Simulation summary

Sr4Pd5As3 (space group #187) was studied in DFT-r2SCAN, where its volume equals 23.7 Å³/atom.
Within HSEsol, of the electrons alone, at long wavelengths, digallium tritelluride (space group #9) is found to have a refractive index of 3.059 and a birefringence of 0.115.
La3MgO (space group #221) was studied in DFT-r2SCAN, where its net moment equals 0.00 μB/atom.
Within r2SCAN+rVV10, CaLaGa2 (space group Amm2) is found to have a net moment of 0.00 μB/atom.
Within DFT-r2SCAN, Ga2S (space group P-3m1) is found to have a spread of the superconducting gap over the Fermi surface in r2SCAN, with any correction for spin-orbit coupling of 28 %, a London penetration depth without defects in r2SCAN, with any correction for spin-orbit coupling of 42 nm, a coherence length without defects in r2SCAN, with any correction for spin-orbit coupling of 108 nm, a product of λ and the phonons' mean square energy in r2SCAN, with any correction for spin-orbit coupling of 225 meV², a logarithmic mean energy of the phonons that couple in r2SCAN, with any correction for spin-orbit coupling of 13.9 meV and a depairing current density without defects of 53.8 MA/cm².
ruthenium oxide (space group #136) was studied in DFT-r2SCAN, where its net moment equals 0.00 μB/atom.
MgCrV(PO4)2(OH)2 (space group P-1) was studied in r2SCAN+U, where its free path beyond which half of the heat is carried at 300 K by the Boltzmann equation in r2SCAN+U equals 44.2 nm, its share of the heat-carrying phonons' scattering that is by four-phonon collisions at 300 K by the Boltzmann equation in r2SCAN+U equals 12.3 % and its share of the lattice thermal conductivity in r2SCAN+U at 300 K that is left in grains of 50 nm equals 55.7 %.
RbNaTa2O6 (space group P4/mmm) was studied in r2SCAN+rVV10, where its energy of formation equals -2.91 eV/atom.
IrTe2 (space group P-3m1) was studied in DFT-r2SCAN, where its root-mean-square Fermi velocity equals 6.48 10⁵ m/s, its plasma frequency along a equals 5.49 eV, its plasma frequency along b equals 5.49 eV and its plasma frequency along c equals 4.04 eV.
Pd5Pt5Cu2 (space group #12) was studied in DFT-r2SCAN, where its bulk modulus equals 217 GPa.
Sr5V3O13 (space group #176) was studied in r2SCAN, with HSE06's ε∞, where its static permittivity equals 9.8.
trigonal zirconium molybdate (space group #163) was studied in DFT-HSE06, where its calculated band gap equals 4.49 eV.
Ti2NCl2 MXene was studied in rev-vdW-DF2, where its energy of formation equals -1.86 eV/atom.
ZrTi3 (space group #194) was studied in DFT-r2SCAN, where its net moment equals 0.00 μB/atom.
Within DFT-HSE06, Ca3ZnO4 (space group Cm) is found to have a calculated least direct gap of 3.79 eV.
Y3GaS6 (space group #36) was studied in derived from AMSET without the carriers' screening of phonons (r2SCAN's bands fitted to HSE06's, with spin-orbit coupling), and from the phonons' Boltzmann equation (r2SCAN), where its peak figure of merit with electrons at 600 K for the lattice scaled from 300 K equals 0.211.
LaMoO3 (space group #62) (temperature: 300) was studied in r2SCAN+U (remark: without scattering by spins), where its lattice thermal conductivity in its best direction at 300 K by the Boltzmann equation in r2SCAN+U equals 5.38 W/(m K), its mean lattice thermal conductivity with one isotope of each element at 300 K by the Boltzmann equation in r2SCAN+U equals 5.29 W/(m K), its lattice thermal conductivity along a at 300 K by the Boltzmann equation in r2SCAN+U equals 5.29 W/(m K), its lattice thermal conductivity along b at 300 K by the Boltzmann equation in r2SCAN+U equals 5.04 W/(m K) and its lattice thermal conductivity along c at 300 K by the Boltzmann equation in r2SCAN+U equals 5.38 W/(m K).
Y2Au2Sn (space group #136) was studied in DFT-r2SCAN, where its bulk modulus equals 85 GPa.
Within r2SCAN+U, CaCu2Sc2O6 (space group #139) is found to have a largest atomic moment of 0.59 μB, a magnetisation of 0.00 T and a lead of parallel spins over the best other order of -189 meV per magnetic atom.
Within Boltzmann equation in r2SCAN+U, Cu3VO6 (space group #36) is found to have a share of the lattice thermal conductivity that is tunnelling between modes at 300 K by the Boltzmann equation in r2SCAN+U of 33.00 % and a mean width of the phonons, as a share of their frequency, at 300 K by the Boltzmann equation in r2SCAN+U of 7.00 %.
CuCd2GaTe4 (space group #121) was studied in r2SCAN+rVV10, where its lattice thermal conductivity along a at 300 K by the Boltzmann equation in r2SCAN equals 4.54 W/(m K), its lattice thermal conductivity along b at 300 K by the Boltzmann equation in r2SCAN equals 4.54 W/(m K), its lattice thermal conductivity along c at 300 K by the Boltzmann equation in r2SCAN equals 3.76 W/(m K), its free path beyond which half of the heat is carried at 300 K by the Boltzmann equation in r2SCAN equals 96.3 nm, its mean lattice thermal conductivity with one isotope of each element at 300 K by the Boltzmann equation in r2SCAN equals 4.34 W/(m K) and its share of the heat-carrying phonons' scattering that is by four-phonon collisions at 300 K by the Boltzmann equation in r2SCAN equals 18.9 %.
CaTi2O5 (space group #59) was studied in Boltzmann equation in r2SCAN, where its share of the lattice thermal conductivity that is tunnelling between modes at 300 K by the Boltzmann equation in r2SCAN equals 6.80 %, its ratio of the best direction's lattice thermal conductivity to the worst's at 300 K by the Boltzmann equation in r2SCAN equals 1.98, its lattice thermal conductivity in its worst direction at 300 K by the Boltzmann equation in r2SCAN equals 4.40 W/(m K), its mean width of the phonons, as a share of their frequency, at 300 K by the Boltzmann equation in r2SCAN equals 1.83 % and its mean lattice thermal conductivity in r2SCAN at 300 K equals 6.01 W/(m K).
RuAsP (space group #10) was studied in r2SCAN+rVV10, where its bulk modulus equals 184 GPa.
Cd2TeSe (space group #115) (gap: G0W0, wavelength: 589, thickness: 500) was studied in an independent-particle absorption spectrum with spin-orbit coupling (r2SCAN, with G0W0's shift), where its calculated height of the onset of absorption above the band gap with spin-orbit coupling equals 0.09 eV, its refractive index at 589 nm with spin-orbit coupling equals 2.73 and its birefringence at 589 nm with spin-orbit coupling equals 0.029.
Within Boltzmann equation in the hybrid HSE06, ZrSnO4 (space group Cmmm) (temperature: 300) is found to have a mean lattice thermal conductivity at 300 K by the Boltzmann equation in HSE06 of 30.41 W/(m K), a lattice thermal conductivity in its worst direction at 300 K by the Boltzmann equation in HSE06 of 24.82 W/(m K), a ratio of the best direction's lattice thermal conductivity to the worst's at 300 K by the Boltzmann equation in HSE06 of 1.62, a mean width of the phonons, as a share of their frequency, at 300 K by the Boltzmann equation in HSE06 of 1.26 % and a share of the lattice thermal conductivity that is tunnelling between modes at 300 K by the Boltzmann equation in HSE06 of 0.99 %.
V2SiC (space group #194) was studied in DFT-PBEsol, where its resistivity at 300 K of a square wire 8 nm wide equals 33.9 μΩ cm.
Mg6SiO8 (space group #225) was studied in DFT-r2SCAN, where its energy of formation equals -2.98 eV/atom.
hafnium orthosilicate (space group #141) was studied in AMSET (on r2SCAN's bands), where its mobility of electrons in the photodiode equals 6.9 cm²/(V s) and its mobility of holes in the photodiode equals 8.1 cm²/(V s).
Within DFT-HSE06, Cu2SnSe2S (space group #36) (temperature: 300) is found to have a lattice thermal conductivity in its best direction at 300 K by the Boltzmann equation in HSE06 of 5.68 W/(m K), a mean lattice thermal conductivity with one isotope of each element at 300 K by the Boltzmann equation in HSE06 of 5.13 W/(m K), a share of the heat-carrying phonons' scattering that is by four-phonon collisions at 300 K by the Boltzmann equation in HSE06 of 20.5 %, a free path beyond which half of the heat is carried at 300 K by the Boltzmann equation in HSE06 of 257.2 nm, a lattice thermal conductivity along a at 300 K by the Boltzmann equation in HSE06 of 4.88 W/(m K) and a lattice thermal conductivity along b at 300 K by the Boltzmann equation in HSE06 of 4.73 W/(m K).
RbAgO2 (space group #63) was studied in DFT-r2SCAN, where its net moment equals 0.00 μB/atom.
Within DFT-r2SCAN, Mg2CdZn2S5 (space group #119) is found to have a density of 3.44 g/cm³, an energy above competing phases of 25 meV/atom and a cohesive energy of 3.41 eV/atom.
Within DFT-HSE06, TbMoO4F (space group #14) is found to have an energy of formation of -2.90 eV/atom.